Simulation summary

1. Mn3Ir2Al (Fd-3m, No. 227): DFT (r2SCAN) V/N 15 Å³/atom
2. Cu2Mg2O3 (P222), no spin: DFT (r2SCAN) V/N 11 Å³/atom
3. Al2Sn3N4 (P3m1): r2SCAN+rVV10 V/N 17 Å³/atom
4. LiZnIn3Bi4 (P-43m): r2SCAN+rVV10 V/N 32 Å³/atom
5. PtIr2O6 (Pnnm, No. 58): DFT (r2SCAN) V/N 11 Å³/atom
6. Ca4MgO5 (Pmn21, No. 31), treated as non-magnetic: r2SCAN+U V/N 13 Å³/atom
7. Y7B (R-3m, No. 166): DFT (r2SCAN) V/N 29 Å³/atom
8. Mg2TaO4 (P1): DFT (r2SCAN) V/N 11 Å³/atom